| crystal | system | theory | remark | initial-state O 1s binding-energy shift (relative to its element's mean in the defect-free film) [eV] |
|---|---|---|---|---|
| reduced-density amorphous InGaZnO4 (ρ = 5.53 g cm⁻³) | O atom (neighbours Ga at 1.82 Å (which has 4 O), Zn at 1.99 Å (4 O), In at 2.10 Å (5 O)), melt-quench model no. 2, without defects | DFT (r2SCAN) | not checked against measurements; a learned potential made the glass | -0.54 |